Simulation summary

We ran HISS on a pair made of an Al vacancy and a Ca-for-Al substitution in wurtzite aluminum nitride (μ$_{tot}$(q = -2) = 2 μB, μ$_{tot}$(q = -3) = 1 μB, q = -2 in a metastable atomic configuration) (remark: the pair isn't bound at some charges; from an extrapolated curve; such barriers missed their lab check, and real ones can be far lower) and found that its classical capture barrier from the configuration-coordinate curves (electron capture at charge -2) is 1.95 eV and its classical capture barrier from the configuration-coordinate curves (hole capture at charge -3) is 1.75 eV. We ran optB88-vdW//rev-vdW-DF2 on SiH3Br adsorbed on Mo/Si-terminated tetragonal MoSi2(110) (remark: the same calculation in rev-vdW-DF2 missed its lab check) and found that its adsorption energy (negative if bound) is -1.70 eV and its formation energy (against SiH4(g), HBr(g) and H2(g)) is -2.46 eV. We ran RPBE//r²SCAN+rVV10 on the reaction SnCl4(g) + H* → SnCl3* + HCl(g) (exchange with a surface group; the two bonds swap partners) at a surface Ge atom on hydrogen-terminated Ge(001)-2×1 surface (in-plane supercell area 2.56 nm²) (remark: not checked against measurements) and found that its adsorption energy before reaction (negative if bound) is 0.47 eV and its reaction energy (from the separated reactants to the separated products) is -0.06 eV. We ran HSE06 on W on a lattice site in diamond cubic silicon (charge -1, spin 1/2, about D2d symmetry, nucleus: Si with 4 Si at 2.35 to 2.36 Å, 7.71 Å from the atom with the most spin, mean of 4 alike) and found that its net spin on the atom (in its Voronoi cell) is 0.002 electrons. When an Os interstitial defect in cubic cobalt disilicide (CoSi$_{2}$) (space group Fm-3m, #225) is calculated with RPBE on r²SCAN geometries (remark: not checked against measurements), the solution energy (against bulk Os) is 0.41 eV. When an O atom (bonded to 3 In and 1 Zn; 2.68 Å from the defect) at an O vacancy (charge 0; the missing O was bonded to 1 In and 3 Zn; nearest metals Zn at 1.9 Å, In at 2.2 Å, Zn at 2.3 Å, Zn at 2.3 Å and In at 3.3 Å) in non-crystalline In-Zn oxide of metal composition In:Zn = 2:1 is calculated with r2SCAN (remark: not checked against measurements; a learned potential made the glass; includes a lasting rearrangement of the glass; with the core hole its sign may differ), the initial-state O 1s binding-energy shift (relative to its element's mean in the defect-free film) is 0.37 eV and the initial-state O 1s binding-energy shift (relative to the same atom without the defect) is 0.16 eV. We ran r²SCAN+rVV10 on a shorted capacitor of polar (Pca21) HfO2 (001) between Ti-ended TiN(111) electrodes (8 cation planes thick, rock-salt TiN strained to fit the film, abrupt single-domain model, polarization counted from cubic fluorite, with 1/2 O removed for each outermost cation at its top interface, polarized away from the top interface, at the interface that the polarization points away from) (remark: not checked against measurements) and found that its areal density of contacts from the film's O to the electrode's Ti is 11.5 per nm², its shortest length of contacts from the film's O to the electrode's Ti is 2.05 Å, its mean length of contacts from the film's O to the electrode's Ti is 2.16 Å, its areal density of contacts from the film's Hf to the electrode's Ti is 24.2 per nm², its shortest length of contacts from the film's Hf to the electrode's Ti is 2.93 Å and its mean length of contacts from the film's Hf to the electrode's Ti is 3.30 Å. We ran HSE06 on Au on a lattice site in diamond (carbon) (charge +2, spin 1/2, about C3v symmetry, nucleus: C with 4 C at 1.52 to 1.55 Å, 2.25 Å from the atom with the most spin, mean of 3 alike) and found that its principal ¹³C hyperfine value (smallest in size) is 27.3 MHz, its principal ¹³C hyperfine value (middle in size) is 27.6 MHz, its principal ¹³C hyperfine value (largest in size) is 42.2 MHz and its core-polarization part of the isotropic ¹³C hyperfine coupling is -4.42 MHz. When the reaction N-ZrCl(NH2)2* + NH3 → N-Zr(NH2)3* + HCl (co-reactant's ligand exchange; following N-H* + ZrCl4 → N-ZrCl3* + HCl and then N-ZrCl3* + NH3 → N-ZrCl2(NH2)* + HCl and then N-ZrCl2(NH2)* + NH3 → N-ZrCl(NH2)2* + HCl; the grafted Zr is bonded to one N and three NH2 of the surface) on (0001)-oriented beta-Si$_{3}$N$_{4}$ with surface concentrations of 6.0 NH$_{2}$/nm2 and 6.0 NH/nm2 (A$_{cell}$ = 1.50 nm²) is calculated with transition-state theory on r²SCAN+rVV10 (remark: this method missed its lab check on barriers; the products lie above the transition state), the log10 of the rate of crossing the barrier in s⁻¹ (from the gas at 1 Torr, per free site, 100 °C) is -2.1, the log10 of the rate of crossing the barrier in s⁻¹ (from the gas at 1 Torr, per free site, 200 °C) is -1.1, the log10 of the rate of crossing the barrier in s⁻¹ (from the gas at 1 Torr, per free site, 300 °C) is -0.4, the log10 of the rate of crossing the barrier in s⁻¹ (from the gas at 1 Torr, per free site, 400 °C) is 0.1, the log10 of the rate constant of crossing the barrier in s⁻¹ (from the adsorbed state, 100 °C) is 1.6 and the log10 of the rate constant of crossing the barrier in s⁻¹ (from the adsorbed state, 200 °C) is 3.7. We ran harmonic transition-state theory on rev-vdW-DF2 on SiH$_{2}$Cl$_{2}$(ads) → SiH$_{2}$Cl(ads) + Cl(ads) on Mo$_{3}$Si(110) (Si termination, I precoverage 5.9 nm⁻²) (slab cell with a surface area of 1.35 nm²) (remark: this method missed its lab check on clean surfaces' barriers; an adsorbed state may be short-lived; the saddle has no imaginary mode on a rigid slab; the layer rearranges into a higher form than its reference, and a lower one may exist; DFT didn't follow the whole path) and found that its log10 of the forward rate constant in s⁻¹ (200 °C) is -8.5, its log10 of the forward rate constant in s⁻¹ (300 °C) is -5.1 and its log10 of the forward rate constant in s⁻¹ (400 °C) is -2.7. When the band of the antisymmetric N-C stretch of CH3 bonded to N (mixed with the rock of CH3 bonded to N; the higher in wavenumber of 2 such; one mode per cell) at the reacting site after the step O-HfCl3* + Me2NNH2 → O-HfCl2(NHNMe2)* + HCl (earlier: HfCl4 binds at O-H and loses Cl as HCl) on hydroxylated (101) face of α-cristobalite SiO$_{2}$ with 4.9 OH nm⁻² present as single silanols (1.6 nm² per periodic cell) is calculated with PBEsol (remark: the product may have lower forms), the mean length of the stretching bonds is 1.465 Å. When the aqueous cleavage of the Si-O bond of Si(OH)3-OSO2OH (a cluster model of SiO2 in sulfuric acid) by OH⁻ with N(CH3)4⁺ (associative mechanism, 3 additional explicit waters, preformed etchant complex at 1 mol/L) is calculated with r²SCAN-D4/SMD//B3LYP-D4 (remark: this method missed its lab check; rough, as its top isn't a saddle), the Gibbs energy barrier at 25 °C (largest rise from the reactants or any minimum reached first) is 43.9 kJ/mol and the log10 of the Eyring rate per bond in s⁻¹ (25 °C, 1 mol/L of preassociated etchant) is 5.1. When a pair made of a Zr-for-Ga substitution and a Be-for-Ga substitution in β-gallium(III) oxide (space group C2/m, #12) (charge +1, spin 1/2, on the Ga site with 4 O at a mean 1.84 Å and the Ga site with 6 O at a mean 2.00 Å, about C1 symmetry, nucleus: O with 1 Be at 1.87 Å and 2 Ga at 2.11 Å, with the most spin) is calculated with PBEsol on HSE06 geometries, the isotropic ¹⁷O hyperfine coupling a is -26.9 MHz, the axial ¹⁷O hyperfine coupling b (A∥ = a + 2b) is -96.0 MHz, the quadrupole coupling eQVzz/h of ¹⁷O is -8.63 MHz and the net spin on the atom (in its Voronoi cell) is 0.664 electrons. We ran DD-PBE0 on HSE06 geometries on a pair made of a F interstitial defect and a Li-for-Ga substitution in wurtzite gallium(III) nitride (charge -2, spin 1/2, about Cs symmetry, nucleus: F with 1 Li at 1.76 Å, part of the defect, 2.18 Å from the atom with the most spin) and found that its isotropic ¹⁹F hyperfine coupling a is 271 MHz, its axial ¹⁹F hyperfine coupling b (A∥ = a + 2b) is 175 MHz and its net spin on the atom (in its Voronoi cell) is 0.087 electrons. We ran r²SCAN+rVV10 + spin-orbit coupling on Si on Se's site in free-standing monolayer 1T-HfSe2 (remark: such values missed their lab check) and found that its transition level above valence band (+2/+1) is 0.14 eV, its transition level below conduction band (+2/+1) is 0.64 eV, its transition level relative to the vacuum level (+2/+1) is -5.57 eV, its transition level above valence band (+1/0) is 0.35 eV, its transition level below conduction band (+1/0) is 0.43 eV and its transition level relative to the vacuum level (+1/0) is -5.37 eV. When Al on Nb's site at the 1/2⟨111⟩ edge dislocation in cubic niobium metal (Nb) (space group Im-3m, #229) (b = 1/2⟨111⟩, ξ ∥ ⟨112⟩, (110) glide plane, defect repeated periodically every 8.0 Å along the line) is calculated with PBEsol (remark: the same calculation in r2SCAN missed its lab check in other metals), the binding energy to the dislocation (positive if they attract) is 0.28 eV. We ran PBEsol on (La, Sc) co-substituted perovskite BaTiO$_{3}$ (4 La on Ba sites and 4 Sc on Ti sites per 8 formula units) (single SQS, unstressed, space group Cc (No. 9), a ≤ b ≤ c (pseudocubic), single-domain, T = 0 K, strain held fixed) (remark: the same calculation in r2SCAN+rVV10 missed its lab check; the cell is polar, so this may be a frozen ferroelectric's response) and found that its lowest principal static permittivity is 47.1, its middle principal static permittivity is 51.9 and its highest principal static permittivity is 60.8. We ran HSE06 on a V_O + NH complex near the a-Al$_{2}$O$_{3}$/a-In$_{3}$GaZn$_{2}$O$_{8}$ interface (0.4 Å from interface 1 on the amorphous In$_{3}$GaZn$_{2}$O$_{8}$ side) (remark: one site in one model; the passivant doesn't stay bonded at the defect; its depth differs with its charge) and found that its net spin moment (charge state +4) is 2 μB and its largest Hirshfeld spin of one atom, on N (charge state +4) is 1.19 μB. When *CH$_{3}$CH(C)NCHCNC(CH$_{2}$)CH$_{2}$ → *CH$_{3}$CH(C)NCHCNC(CH)CH$_{2}$ + *H over Ni(111) is calculated with r²SCAN+rVV10//rev-vdW-DF2 (remark: not checked against measurements), the reaction energy (each species adsorbed separately) is 0.51 eV. We ran LDA on wurtzite GaN with Ca on 16.7% of the cation sites and Si on 16.7% of the cation sites ((0001) film at 0% biaxial strain, one quasi-random Ga32Ca8Si8N48 cell) (remark: not checked against measurements) and found that its static permittivity perpendicular to c (at fixed strain) is 10.90 and its static permittivity along c (at fixed strain) is 12.00. We ran PBEsol on C at the Σ13(510)[001] symmetric tilt GB in bcc W (solute coverage 1.3 atoms/nm²) (remark: the same calculation in r2SCAN missed its lab check) and found that its segregation energy from its most stable site in bulk W (negative if bound) (most stable site) is -3.06 eV. When Al(CH3CH(CH2)CH3)3 adsorbed on Al-terminated RuAl(100) precovered with 6.2 CO per nm² (slab cell with a surface area of 1.61 nm²) is calculated with r²SCAN+rVV10//rev-vdW-DF2 (remark: the same calculation in rev-vdW-DF2 missed its lab check on clean surfaces; the layer rearranges into a higher form than its reference, and a lower one may exist; an adsorbed state may be short-lived), the adsorption energy (negative if bound) is -1.82 eV. We ran optB88-vdW//rev-vdW-DF2 on CH$_{3}$CH$_{2}$OH* → CH$_{3}$CHOH* + H* on Mo(110) precovered with 10.7 CO/nm² (slab cell with a surface area of 1.12 nm²) (remark: not checked against measurements; includes a transfer of charge that depends on the cell, and is probably overstated) and found that its reaction energy (each species adsorbed separately) is 0.10 eV. When the band of the symmetric Ru-O stretch of O bonded to three Ru (one mode per cell) at the reacting site after the step OMe* → O* + CH3* (earlier: OMe is adsorbed alone) on bare Ru(0001) (1.0 nm² cell) is calculated with r²SCAN+rVV10 (remark: the product may have lower forms), the mean length of the stretching bonds is 1.992 Å and the Cartesian force constant between the bond's two atoms (along the bond) is 9.5 eV/Å².